DFT results

| compound | method | remark | thermodynamic threshold (T = 0 K) [eV] |
|---|---|---|---|
| dissociative electron attachment to gas-phase Pt(CO) giving Pt⁻ + CO | r2SCAN-D4//ωB97X-D3(BJ) | not checked against measurements; includes a large, rough spin-orbit shift | 1.25 |
| the gas-phase dissociative electron attachment e⁻ + MgBr(NH2) → Mg(NH2)⁻ + Br | r2SCAN-D4//ωB97X-D3(BJ) | not checked against measurements | 3.29 |